First-principles data

[r²SCAN+rVV10] PdAu3I8 (space group C2/m): energy of formation = -0.07 eV/atom
[HSE06] Pu2CdCs3S6 (space group C2/m): calculated least direct gap = 0.22 eV
[r2SCAN] PtNi4Se8 (space group C2/m): nearest neighbours (Ni–Se) = 2.34 Å, nearest neighbours (Pt–Se) = 2.56 Å
[r²SCAN+rVV10] Mg2Rb3Cl7 (space group I4/mmm): energy above hull = 0.0 meV/atom, cohesive energy = 3.59 eV/atom, density = 2.87 g/cm³
[r²SCAN+rVV10 shifted to the HSE06 gap] C8H5FO4 (space group P21/m): refractive index at long wavelengths = 1.75, electronic permittivity = 3.08, refractive index at 589 nm = 1.81, birefringence at long wavelengths = 0.443, birefringence at 589 nm = 0.498, Abbe number = 18
[r2SCAN] Zr5Rh4Pd (space group P4/mmm): width of hyperbolic range = 0.00 eV, mean interband ε2 from 800 to 2500 nm = 33
[r2SCAN] ZrYGe4 (space group Amm2): nearest neighbours (Ge–Ge) = 2.52 Å, nearest neighbours (Zr–Ge) = 2.82 Å, nearest neighbours (Y–Ge) = 2.92 Å
[r2SCAN] In2Pd9Zr (space group P4/mmm): quadrupole coupling size (In) = 12.4 MHz, highest NQR line (In) = 2.07 MHz